Simulation summary

PbHfO3 in I4/mcm
functional: r2SCAN
crystallographic density Dx: 10.44 g cm⁻³
average nearest-neighbour interatomic distance: 2.190 Å
lattice constant a: 5.768 Å
c-axis lattice parameter: 8.296 Å
shortest Pb nearest-neighbor distance: 2.652 Å

GaS (gallium monosulfide), 2D sheet
functional: SCAN
E_vac − E_CBM: 3.6 eV

GeBi4Te7 in P-3m1, No. 164, +1% isotropic strain within the (0001) plane
functional: rev-vdW-DF2
lattice constant a: 4.433 Å
c-axis lattice parameter: 23.72 Å
crystallographic density Dx: 7.411 g cm⁻³
average nearest-neighbour interatomic distance: 3.093 Å
minimum first-shell coordination distance d_min of Bi: 3.091 Å
maximum first-shell Bi–neighbour separation r_max: 3.284 Å
measured: unstrained GeBi4Te7 (hexagonal, P-3m1): a = 4.352, c = 23.925 Å; unstrained GeBi4Te7 (trigonal, P-3m1): density 7.638 g/cm³ (calculated from lattice parameters)

monoclinic indium(II) selenide in C2/m, No. 12
functional: HSE06@PBE
calculated lowest direct band-gap energy E_dir: 1.665 eV
measured: InSe (layered): smallest direct gap 1.42 eV (optical)

NbTiGe4 in F222, No. 22
functional: LDA
remark: doubtful: it includes the strain energy of another functional's geometry
formation energy per atom: -0.5 eV per atom

SiGe7 in Pmm2, No. 25, applied [100]–[010] shear of +0.75%
functional: PBE
remark: without LO-TO splitting
ω_max(Γ): 372 cm^-1

InScN2 in P-3m1, No. 164, +2.4% [0001] uniaxial strain, lateral dimensions fixed
functional: PBE
average nearest-neighbour interatomic distance: 2.315 Å
minimum first-shell coordination distance d_min of N: 2.276 Å
maximum first-shell N–neighbour separation r_max: 2.361 Å

MgCdSTe in P3m1, No. 156
functional: PET-MAD-S 1.6 (machine-learned potential)
formation energy per atom: -1.0 eV per atom